Simulation summary

HSE06@PBE predicts that La2YTaO7 [Cmmm] (at 5 gigapascals) has a computed smallest direct gap of 4.790 eV.